First-principles data

With PET-OMat-S (machine-learned potential), we obtain for a Ti atom occupying an Y lattice site in Fe$_3$Y$_2$Si (P6$_3$/mmc, hexagonal) (site fraction 1/12) a substitution energy of -0.24 eV. Calculations on Co substituting for Cd in CdSe (Fm-3m) (1 in 16) with r²SCAN yield a substitution energy of 1.93 eV. With GGA-PBEsol, we obtain for a Mn atom occupying a vanadium lattice site (site 2 of 3) in V$_5$B$_6$ (Cmmm, orthorhombic) (site fraction 1/20) a substitution energy of 1.01 eV. Calculations on a Zn atom occupying a Mg lattice site in MgRb$_3$H$_5$ (I4/mcm, tetragonal) (site fraction 1/4) with r²SCAN yield a substitution energy of -0.08 eV. Calculations on Bi substituting for Se (next to 1 Cd, 2 Hg and 1 Zn) in Cd2HgZn3Se6 (Cm) (1 in 18) with GGA-PBEsol yield a substitution energy of 2.10 eV. Calculations on a Pt atom occupying a Rh lattice site (site 1 of 3) in Rh$_5$La$_2$B$_4$ (Fmmm, orthorhombic) (site fraction 1/15) with HSE yield a substitution energy of 0.34 eV. With HSE, we obtain for a Pd atom occupying an Au lattice site (next to 7 Ag, 3 Au and 2 Sn) in Sn$_2$Ag$_5$Au$_5$ (C2/m, monoclinic) (site fraction 1/15) (remark: doubtful) a substitution energy of -0.60 eV. Calculations on an In atom occupying an Au lattice site in AuPd$_2$Pt (C2/m, monoclinic) (site fraction 1/9) with HSE yield a substitution energy of -1.69 eV. With GGA-PBEsol, we obtain for Se substituting for P in Mg2Si2PAs3 (C2) (1 in 4) a substitution energy of 0.48 eV. Calculations on Ag substituting for Fe in Rb2FeSe2O6 (R-3m) (1 in 4) with BEEF-vdW (remark: doubtful: it includes the strain energy of another functional's geometry) yield a substitution energy of 0.25 eV. With r²SCAN, we obtain for a Zn atom occupying a Ni lattice site in Ga$_4$CuNi (Fmmm, orthorhombic) (site fraction 1/4) a substitution energy of 1.11 eV. Calculations on Zn substituting for Ni (next to 2 Co, 2 Mn, 6 Ni and 2 Pd) in MnCoPd3Ni3 (P4mm) (1 in 12) with DFT-LDA (remark: doubtful: it includes the strain energy of another functional's geometry) yield a substitution energy of -0.50 eV.